Simulation summary

Within PBE+D3(BJ), HfSnSe4 (P2/m) is found to have a mean distance from the Hf site to its 6 nearest neighbours of 2.682 Å.

Within PBEsol, Hf5SnN6 (C2/m) is found to have a mean distance from the Hf site to its 6 nearest neighbours of 2.270 Å.

HfGeO4 (I-4m2) was studied in PBE (remark: doubtful), where its mean distance from the Hf site to its 6 nearest neighbours equals 2.079 Å.

HfSn2S3Se3 (Cm) was studied in r2SCAN+rVV10, where its mean distance from the Hf site to its 6 nearest neighbours equals 2.622 Å.

ordered HfS0.5Se1.5 (Cm) was studied in rev-vdW-DF2, where its mean distance from the Hf site to its 6 nearest neighbours equals 2.641 Å.

HfPtS4 (P2/m) was studied in rev-vdW-DF2, where its mean distance from the Hf site to its 6 nearest neighbours equals 2.541 Å.

Within PBE+D3(BJ), Hf4S3Se3Te2 (Pm) is found to have a mean distance from the Hf site to its 6 nearest neighbours of 2.670 Å.

ThHf2O6 (C2/m) was studied in r2SCAN, where its mean distance from the Hf site to its 6 nearest neighbours equals 2.087 Å.